r²SCAN predicts that Ag3Cu2Zr (No. 44) has a formation energy per atom of 0.01 eV atom⁻¹.

r²SCAN predicts that ordered Ba0.75Sr0.25CaSn0.5Si0.5 (No. 1) (superlattice, 2/2 stacking) has a V/N of 34.9 Å^3/atom.

r²SCAN predicts that CuTaTi (No. 129) has a formation energy per atom of -0.07 eV atom⁻¹.

SevenNet-l3i5 (machine-learned potential) gives CCrHfN (No. 119) (superlattice, 1/1 stacking) a formation energy per atom of -0.69 eV atom⁻¹.

HSE06 predicts that AgPdY2 (No. 225) has an average DOS within approximately ±0.4 eV of the Fermi level of 0.541 states/eV per atom.

HSE06 gives Ag2Cd2LaP4Sc (No. 156) (superlattice, 1/1 stacking) a harmonic average of the effective mass of holes over crystal directions of 0.214 m_e.

LDA gives CGa2GeTi4 (No. 187) (superlattice, 2/2 stacking) an average DOS within approximately ±0.4 eV of the Fermi level of 0.687 states/eV per atom.

LDA predicts that CdGeN2 (I-42d) (remark: doubtful: it includes the strain energy of another functional's geometry) has a formation energy per atom of -0.41 eV atom⁻¹.

optB86b-vdW gives Cr2Nb5V5 (No. 47) (superlattice, 1/1 stacking) an average DOS within approximately ±0.4 eV of the Fermi level of 1.313 states/eV per atom.

BEEF-vdW gives Co2PtTi (No. 123) a formation energy per atom of -0.48 eV atom⁻¹.

SG4 predicts that chalcopyrite GeMgSb2 has a V/N of 30.9 Å^3/atom.

r²SCAN gives ordered TaAs0.5P0.5 (No. 25) (superlattice, 2/2 stacking) a density of 11.71 g/cm3, a mean distance to the closest neighbouring atom of 2.558 Å, a lattice constant a of 3.379 Å, a b-axis lattice constant of 3.383 Å, a lattice parameter c of 11.60 Å and a mean separation ⟨d⟩ between phosphorus and its 6 closest neighbors of 2.550 Å.

r2SCAN+rVV10 predicts that BaSrCuO3 (Pmmn) (2 + 2 superlattice) (remark: doubtful) has a maximum spin magnetic moment on a single atom of 0.154 μ_B.

GLLB-SC predicts that PNBrCl (Cm) (1 + 1 superlattice) (remark: doubtful) has an electron effective mass of 3.43 m_e.

HSE06 gives CeS2 (Fm-3m) a median optical excitation energy of 3.708 eV.

LAK gives Ca4LaLuGe2N2 (P4/mmm) (1 + 1 superlattice) a calculated bandgap energy of 0.00 eV.